DFT results

## As2SSe2 [No. 12], Sb-on-Se substitution (SbSe) (3-fold site), substituted fraction x = 1/12
rVV10 results
substitution energy: 1.05 eV

## La2Rh3AlSi4 [P-4m2], neutral Rh vacancy (5-fold site), 30-atom cell, from the pure elements
r²SCAN results
formation energy: 2.34 eV

## Hf3NbC4 [Cmmm], neutral Hf vacancy (site 1 of 2), 32-atom cell
HSE06 results
remark: doubtful: the cell's symmetry or starting geometry may have kept it from a lower structure
density of states within about 0.4 eV of the Fermi level: 0.160 states/eV per atom

## RhIrLaO6 [No. 149]
HSE06 results
remark: not the ground state
net magnetic moment: 0.33 μB/atom